DFT results

Compound  Case  Method  Remark  Result
a-SiO2 with an OH site density of 4.1 sites/nm²  reaction O-H* + Hf(NMe2)4 → O-Hf(NMe2)3* + HNMe2 (Hf(NMe2)4 = tetrakis(dimethylamido)hafnium) at a full inhibitor layer of butyl(dimethylamino)dimethylsilane (bound by SiMe2(nBu)(NMe2) + H* → SiC6H15* + C2H7N; 2.1 per nm²), slab cell with a surface area of 1.45 nm²  ωB97M-V//r²SCAN+rVV10  not checked against measurements; from a constrained structure, not a true saddle; one patch of a glass that a learned potential made; the slab has a lower form; the true top may be higher  TS energy relative to separated reactants -0.16 eV; activation barrier from the adsorbed state 0.76 eV
bare (110) face of tungsten  reaction HfCl4 → HfCl3* + Cl* at a full inhibitor layer of trichloro(propyl)silane (bound by Si(nPr)Cl3 → SiC3H7* + 3 Cl*; 1.3 per nm²), less one molecule per cell,, slab cell with a surface area of 1.48 nm²  optB88-vdW//r²SCAN+rVV10  not checked against measurements  TS energy relative to separated reactants -2.43 eV; activation barrier from the adsorbed state 0.32 eV; E_TS(inhibited) − E_TS(uninhibited), each at its best site 0.02 eV; reaction energy before product desorption, relative to the separated reactants -2.72 eV
bare (0001) face of ruthenium  reaction Hf(NMe2)4 → C8H23HfN4* + H* (by C-H scission; Hf(NMe2)4 = tetrakis(dimethylamido)hafnium) at a full inhibitor layer of benzenethiol (bound by PhSH → C6H5* + S* + ½ H2; 1.9 per nm²), less one molecule per cell,, slab cell with a surface area of 1.57 nm²  rev-vdW-DF2//r²SCAN+rVV10  not checked against measurements  TS energy relative to separated reactants -0.84 eV; activation barrier from the adsorbed state 0.48 eV; E_TS(inhibited) − E_TS(uninhibited), each at its best site 1.99 eV; reaction energy before product desorption, relative to the separated reactants -1.73 eV
amorphous HfO2 with 6.7 OH per nm²  reaction O-H* + HfCp2Me2 → O-Hf(C5H5)2Me* + CH4 (HfCp2Me2 = bis(cyclopentadienyl)dimethylhafnium) at a full inhibitor layer of bis(dimethylamino)dimethylsilane (bound by SiMe2(NMe2)2 + H* → SiC4H12N* + C2H7N; 1.7 per nm²), 1.19 nm² cell  HSE06-D3(BJ)//r²SCAN+rVV10  not checked against measurements; one patch of a glass that a learned potential made  TS energy relative to separated reactants 1.36 eV; activation barrier from the adsorbed state 2.10 eV; E_TS(inhibited) − E_TS(uninhibited), each at its best site 1.84 eV; reaction energy before product desorption, relative to the separated reactants -0.55 eV; ΔE_rxn (separated reactants → separated products) -0.70 eV
amorphous Si3N4 with 4.3×10¹⁴ cm⁻² NH2 and 4.3×10¹⁴ cm⁻² NH  reaction N-[C2H6ClSi]* + Ru(EtCp)2 → N-Ru(EtCp)* + [C2H6ClSi]EtCp (Ru(EtCp)2 = bis(ethylcyclopentadienyl)ruthenium) at a full inhibitor layer of dichlorodimethylsilane (bound by SiMe2Cl2 + H* → SiC2H6Cl* + HCl; 2.6 per nm²), slab cell with a surface area of 1.16 nm²  r²SCAN+rVV10  not checked against measurements; from a constrained structure, not a true saddle; its edge-sharing tetrahedra may be unusually reactive; one patch of a glass that a learned potential made; the slab has a lower form  TS energy relative to separated reactants 5.40 eV; activation barrier from the adsorbed state 6.21 eV
a-Al2O3 with an OH site density of 7.2 sites/nm²  reaction O-H* + MoOCl4 → O-MoOCl3* + HCl at a full inhibitor layer of acetylacetone (enol) (bound by Hacac + OH* → C5H7O2* + H2O; 3.6 per nm²), less one molecule per cell,, slab cell with a surface area of 1.11 nm²  optB88-vdW//r²SCAN+rVV10  not checked against measurements; from a constrained structure, not a true saddle; one patch of a glass that a learned potential made; the slab has a lower form  TS energy relative to separated reactants -0.63 eV; activation barrier from the adsorbed state 0.30 eV; E_TS(inhibited) − E_TS(uninhibited), each at its best site 0.57 eV